- Ni4IrPt3 [C2/m]: DFT (r2SCAN) Ni 3d partial density of states at the Fermi level per eV per Ni atom 1.20, Ir 5d partial density of states at the Fermi level per eV per Ir atom 0.83, Pt 5d partial density of states at the Fermi level per eV per Pt atom 0.49
- LaAg6Zn6 [Immm]: DFT (r2SCAN) La 5d partial density of states at the Fermi level per eV per La atom 1.23, La 4f partial density of states at the Fermi level per eV per La atom 0.092, Ag 4d partial density of states at the Fermi level per eV per Ag atom 0.046, Zn 3d partial density of states at the Fermi level per eV per Zn atom 0.008
- Y8GeAs3Se4 [R-3m]: DFT (r2SCAN) Y 4d partial density of states at the Fermi level per eV per Y atom 0.50, Ge 4s partial density of states at the Fermi level per eV per Ge atom 0.002, Ge 4p partial density of states at the Fermi level per eV per Ge atom 0.10, As 4s partial density of states at the Fermi level per eV per As atom 0.003, As 4p partial density of states at the Fermi level per eV per As atom 0.070, Se 4p partial density of states at the Fermi level per eV per Se atom 0.067
- NbMnIrGa [F-43m]: DFT (r2SCAN) Nb 4d partial density of states at the Fermi level per eV per Nb atom 0.57, Mn 3d partial density of states at the Fermi level per eV per Mn atom 0.84, Ir 5d partial density of states at the Fermi level per eV per Ir atom 0.37, Ga 4s partial density of states at the Fermi level per eV per Ga atom 0.034, Ga 4p partial density of states at the Fermi level per eV per Ga atom 0.11